Crystal & Space group & Theory & Formation energy [eV atom⁻¹] \\
\hline
Ni$_{2}$Co$_{3}$ & No. 139 & PET-OMat-S (machine-learned potential) & 0.00 \\
Ru$_{3}$Co$_{3}$Ni & No. 107 & DFT (PBEsol) & 0.15 \\